Computed values

formula	space group	functional	result
Fe2Co3Ge	P-3m1	r²SCAN	net magnetization 1.82 Bohr magnetons per atom
MgBeSi2N4	I-4	r²SCAN	formation enthalpy -1.29 eV atom⁻¹
zinc-blende beryllium sulphide	-	r2SCAN+rVV10	me* 0.37 m0
monoclinic strontium zirconium oxide (Sr4Zr4O11)	Pm, No. 6	r²SCAN	crystallographic density Dx 5.32 g/cm^3; energy above the convex hull of competing phases 57 meV atom⁻¹; cohesive energy 6.63 eV atom⁻¹